Computed values

According to DFT-r2SCAN, a free-standing 0.59 nm diameter [001] nanowire of ZrSi2 (space group Cmcm) (6 atoms per repeat, as Zr2Si4) (remark: magnetic here, unlike the bulk, perhaps spuriously) has an average bond length change upon relaxation from the ideal cut of -1.1 % and a maximum internuclear distance across the wire of 4.2 Å.